Calculated properties

W2IrRh5 [Amm2] by HSE06 → volume 13.9 Å^3/atom